| compound | space group | case | theory | remark | result |
|---|---|---|---|---|---|
| the reaction Ni(dmap)2* + O* → Ni(CH3N(CH2)CH2CH(CH3)O)(dmap)* + OH* on Ni(111) | - | dmap: 1-dimethylamino-2-propoxide | r2SCAN+rVV10//rev-vdW-DF2 | the same calculation in rev-vdW-DF2 missed its lab check | activation energy E_a (reference: reactants adsorbed separately) 1.24 eV |
| CuAu-I ordered In₀.₅Ga₀.₅As | P-4m2 | C-for-As substitution, In and Ga in alternate (001) planes (the real alloy is mostly random), charge -1, C2v symmetry, local vibrational mode: the 3rd highest of 3 | r2SCAN | - | harmonic isotope shift ν(¹³C) − ν(¹²C) for substitution of the defect C atom -19.3 cm^-1 |
| breaking of the Al-N bond in a cluster model of AlN, Al(OH)₂(H₂O)-NHAl(OH)₂(H₂O), on reaction with HCl in the aqueous phase | - | 3 further explicit waters, etchant at 1 mol/L, its parts already together, a path on which the metal first binds the new group | DLPNO-CCSD(T)/CBS//B3LYP-D4 plus ωB97M-V/SMD solvation | this method missed its lab check; includes the metal's uptake of water; the metal may hold too few waters; forms with a further bridge, which can be much lower, were left out | Gibbs free energy of association of the separated reactants into the reactant complex at 25 °C -36.7 kJ mol⁻¹; ΔG_TS1 relative to the sum of the isolated reactants (Al–Cl bond making, T = 25 °C) -4.4 kJ mol⁻¹; G_rel of the intermediate after coordination of a new non-water ligand to the metal and before bond cleavage (25 °C, reference: separated reactants) -20.3 kJ mol⁻¹; relative free energy of TS2 at 25 °C (Al-N cleavage, separated reactants taken as zero) 16.1 kJ mol⁻¹; free energy of the product complex with respect to the isolated reactants at 25 °C -66.3 kJ mol⁻¹ |
| non-crystalline Al₂O₃ with 7.2 surface OH groups per square nanometer | - | reaction O-H* + InMe3 → O-InMe2* + CH4 (InMe3 = trimethylindium), 1.11 nm² cell, gas at 10 Pa | transition-state theory on ωB97M-V//r2SCAN+rVV10 | r2SCAN+rVV10 missed its lab check on sticking probabilities; includes a surface proton's move; one patch of a glass that a learned potential made; the slab has a lower form; with estimated vibrations | log₁₀ of the net reaction rate per surface site (s⁻¹) at 150 °C, side reactions ignored 4.3; log₁₀ of the net reaction rate per surface site (s⁻¹) at 250 °C, side reactions ignored 4.3; log₁₀ of the net reaction rate per surface site (s⁻¹) at 350 °C, side reactions ignored 4.2; log₁₀ of the net reaction rate per surface site (s⁻¹) at 450 °C, side reactions ignored 4.0 |
| gaseous Ru(chd)(CO)2 | - | name: dicarbonyl(1,3-cyclohexadiene)ruthenium | ωB97X-D3(BJ) | - | Hirshfeld partial charge on ruthenium 0.30 e; Hirshfeld charge on the 1,3-cyclohexadiene ligand -0.12 e; Hirshfeld charge on each CO ligand -0.09 e |
| low-density amorphous structure of InGaZnO₄ at 5.24 grams per cubic centimetre | - | metal atom (of those within 4 Å) whose 1s level changes most at interstitial H (charge +1) | LAK on r2SCAN geometries | such values missed their lab check; a learned potential made the glass; some sites include a lasting rearrangement of the glass | average absolute value of e²qQ/h (C_Q) for ⁶⁷Zn at 14 such sites occupied by zinc 33.0 MHz; minimum magnitude of the ⁶⁷Zn quadrupolar coupling constant C_Q over 14 sites where that atom is Zn 13.3 MHz; largest absolute ⁶⁷Zn NQCC (C_Q) of 14 sites with Zn in that position 51.8 MHz; ⁶⁷Zn C_Q magnitude std. dev. (1σ, 14 Zn sites) 12.0 MHz; size of the quadrupole coupling C_Q of ⁶⁷Zn (mean over the 4 sites where it's bonded to 3 O) 49.3 MHz; size of the quadrupole coupling C_Q of ⁶⁷Zn (mean over the 10 sites where it's bonded to 4 O) 26.4 MHz |
| α-quartz SiO2 | P3221 | B on Si's site next to C on Si's site, in its lowest form at each charge | HSE06 | the pair may not be bound; its two charges lie on unlike sites or axes; not checked against measurements | (−/0) charge transition level above the VBM 3.35 eV; ∂(ε(0/-1) − E_VBM)/∂P -274 meV/GPa; d(E_C − E_T)/dp, 0/-1 level 379 meV/GPa |
| Al(CH3CH(CH2)CH3)(acac) adsorbed on Al-terminated RuAl(100) | - | acac: acetylacetonate | rev-vdW-DF2 | - | nearest-neighbour distance from adsorbate Al to surface Al 2.62 angstrom; closest Al(ads)–Ru(surf) contact 2.70 angstrom; closest C(ads)–Al(surf) contact 2.20 angstrom; closest O(ads)–Al(surf) contact 1.86 angstrom; Al-C bond length of the adsorbed species 1.98 angstrom; r_max(C–C), adsorbate-internal bonds 1.54 angstrom |
| monoclinic (P21/c) ZrO2 with Y on 6.25% of the cation sites and Ta on 6.25% of the cation sites | - | stress-free, one quasi-random Zr28Y2Ta2O64 cell | r2SCAN+rVV10 | - | direction-averaged clamped-strain static permittivity 20.2; minimum principal value of the static relative permittivity tensor at fixed strain 16.3; middle principal static relative permittivity at fixed strain 21.3; largest principal static ε_r at constant strain 22.9 |
| dissociative electron capture by gaseous CrF₄ to give CrF₃ + F⁻ | - | - | PBE0-D3(BJ)//ωB97X-D3(BJ) | not checked against measurements | thermochemical threshold E_th(0 K) 0.45 eV |
| single Ga dopant replacing a host atom 1.5 Å under the W(100) surface | - | - | RPBE on rescaled rev-vdW-DF2 geometries | the same calculation in rev-vdW-DF2 missed its lab check on pure metals | energy change on replacing one tungsten atom with gallium drawn from gaseous GaH₃ less 3/2 H₂, the removed atom going to solid tungsten -0.20 eV; energy change on moving the impurity to this site from an equivalent site 4.6 Å below the surface -0.16 eV |
| splitting of adsorbed cyclo[CH(SiH₃)CHCHCHCH] into surface-bound Cp and SiH₃ fragments on the IrSi(011) slab terminated by silicon (cell edges b < a < c) | - | - | harmonic transition-state theory on rev-vdW-DF2 | this method missed its lab check on barriers; a much lower path may exist; it probably has a faster way to split | log10 k_f(200 °C) in s⁻¹ -8.8; log10 k_f(300 °C) in s⁻¹ -5.2; log10 k_f(400 °C) in s⁻¹ -2.6; base-10 logarithm of the per-site reverse rate constant in s⁻¹ at 300 °C and unit coverages -12.7; log10 of the fraction of gas-phase collisions with the surface that lead to reaction at 300 °C -9.5 |